Calculated properties

crystal	symmetry	system	theory	remark	result
reaction Rh(cyclo[CH2CH2CHCHCH2CHCHCH])(acac)* → Rh(acac)* + cyclo[CH2CH2CHCHCH2CHCHCH]* on Rh(111)	-	acac: acetylacetonate	rev-vdW-DF2	this method missed its lab check; the path may rise further; only an estimate, as no saddle converged	forward activation barrier from the adsorbed reactant 1.68 eV
amorphous InGaZnO4	-	In atom (with a share of the trapped electrons; neighbours O at 2.32, 2.37 and 2.51 Å; nearest metal Zn at 3.05 Å; 3.56 Å from the defect) at interstitial H (charge -1; as a hydroxyl; nearest metals Ga at 2.4 Å, In at 2.6 Å, Ga at 2.7 Å, Zn at 2.8 Å and In at 3.3 Å)	LAK ΔSCF on r²SCAN geometries	not checked against measurements; a learned potential made the glass; it may ionize in a larger cell; metals trap two of the electrons, and in HSE06 such forms are almost never as stable as charge +1; without the cell's charged background, about 0.2 eV higher per unit of positive charge	In 3d BE shift vs. mean In BE of the defect-free film -0.24 eV
polar orthorhombic (Pca21) ZrO2 with Sc on 6.25% of the cation sites and compensating vacancies on 1.56% of the O sites	-	(001) film with εxx = εyy = +1% in the film plane, one Zr30Sc2O63 SQS supercell, all polar units switched together via the tetragonal phase	DFT-LDA	the same calculation in r2SCAN+rVV10 missed its lab check; real films switch at far lower fields	ideal coercive field from the steepest point of the switching energy profile, forward 8.5 MV/cm; intrinsic Ec from the steepest slope of the path (backward) 8.0 MV/cm
gas-phase dipolar dissociation e⁻ + MnBr → Mn⁺ + Br⁻ + e⁻	-	-	ωB97M-V//ωB97X-D3(BJ)	not checked against measurements	0 K thermochemical limit for the reaction 7.00 eV
bond scission in CNH* to give NH* and C* on a β-Mo2N(001) slab terminated by Mo and N atoms	-	-	harmonic transition-state theory on rev-vdW-DF2	this method missed its lab check on barriers; the saddle has no imaginary mode on a rigid slab	log10 of the reverse reaction rate per site in s⁻¹ at unit coverages and 300 °C -9.7
V_N near the interfaces of SiO2 on polar-terminated GaN	-	interface 1: Ga-polar GaN(0001) against SiO2, site 1.3 Å into GaN with 4 Ga neighbours	hybrid DFT (HSE06)	one site in one model; the defect moves or rebonds away from this site	net spin polarization N↑ − N↓ in charge state +1 0.00 μB; shortest Ga···Ga separation across the vacancy, charge state +1 3.18 Å
interstitial H in a stack of amorphous Ta2O5 sandwiched between TiN(001) electrodes	-	at interface 1, 1.1 Å away from the last atomic plane of the electrode, 8.6×10¹³ cm⁻²	DFT (r2SCAN)	one site in one model; the oxide holds a little charge at the Fermi level; only its sign was checked against measurements	ΔΦe, positive for increasing effective work function -0.03 eV
gas-phase reaction SiH3N(C(CH3)(NCH(CH3)2))(CH(CH3)2) → HiPr-amd + SiH2	-	HiPr-amd: N,N'-diisopropylacetamidine	PBE0-D3(BJ)	not checked against measurements	ΔHr(T = 298 K) 277.0 kJ/mol; molar reaction entropy at 298 K, 1 bar 175 J/(mol K)
gaseous Si(CF3)⁻	-	anion of: (trifluoromethyl)silicon	ωB97M-V//ωB97X-D3(BJ)	-	lowest-energy spin multiplicity 3
unsupported 10-cation-layer HfO2 (111) slab cleaved from the monoclinic P21/c phase	-	pristine surface	r²SCAN+rVV10	not checked against measurements	in-plane surface stress τ in the direction of the 7.26 Å cell vector (positive in tension) 4.85 N/m; surface stress f⊥ (perpendicular to the 7.26 Å cell edge, positive for tension) 2.11 N/m; abs. shear surface stress (along the 7.26 Å cell axis) 1.43 N/m
OH-terminated amorphous Al2O3 (7.2 OH nm⁻²)	-	Si atom (in C3H7Cl2Si; bonded to C and 2 Cl, and to O of the surface) of reacted Si(nPr)Cl3 (split into C3H7Cl2Si (on O) and Cl (with no bond to the surface)), surface coverage 0.90 nm⁻²	r²SCAN on r²SCAN+rVV10 geometries	one small patch, and a learned potential made the glass; the surface is metastable, as it has a lower form; other products may be lower	initial-state Bader charge of Si (no core hole) 2.92 e; q_Bader(Si) with the core hole (hole charge included) 2.36 e; core-hole-induced increase in the adsorbate's Bader electron count (overestimates CT) 0.20
the reaction TaHBr4* → TaBr4* + H* on Al-terminated Al3Ta(110)	-	-	optB88-vdW//rev-vdW-DF2	this method puts whole depositions too far uphill	ΔEr (each adsorbed species calculated separately) 0.03 eV
bare monoclinic ZrO2(-111)	-	surface Zr atom (bonded to 6 O, and to O of the adsorbate; 1.4 Å below the adsorbate-free surface's top heavy atom; one of 3 alike) beside intact adsorbed Mo(CO)6, coverage 0.75 per nm²	r²SCAN ΔSCF on r²SCAN+rVV10 geometries	its lab check passed, but had no case like this; less sure for a transition metal in a compound	ΔBE_initial(Zr 3d5/2) vs. substrate peak 0.03 eV
a shorted capacitor of polar (Pca21) HfO2 (001) between Pd(111) electrodes	-	8 cation planes thick, fcc Pd strained to fit the film, abrupt single-domain model, polarization counted from cubic fluorite	RPBE on r²SCAN+rVV10 geometries	not checked against measurements; the electrode is strained by up to 5.3%; an electrode reconstructed	out-of-plane electric field Ez inside the film (negative if antiparallel to P) 2.2 MV/cm
third transition state in the aqueous cleavage of the Sn-O bond of Sn(OH)3-OIn(OH)2(H2O) (a cluster model of an oxide of In, Ga, Zn or Sn, such as IGZO or ITO) by H2O2 (keeping its O-O bond)	-	3 further explicit waters, etchant at 1 mol/L, a path on which the metal first binds the new group; at this point: Sn-O breaks	B3LYP-D4/C-PCM	-	tin–oxygen separation along the bond to the leaving group 3.173 Å; abs(ν_imag) 84 cm⁻¹
4H-SiC	P63mc	As on Si's site next to a vacancy of C, 4H polytype, charge 0, spin 1/2, on the hexagonal site of Si and the quasi-cubic site of C, about Cs symmetry, nucleus: Si with 4 C at 1.88 to 1.89 Å, 3.05 Å from the atom with the most spin	hybrid DFT (HSE06)	the isotropic part lacks core polarization	smallest-magnitude principal value of the ²⁹Si hyperfine tensor -23.6 MHz; ²⁹Si principal hyperfine coupling constant (intermediate in magnitude) -23.8 MHz; ²⁹Si HF tensor principal value Aii (largest in magnitude) -32.3 MHz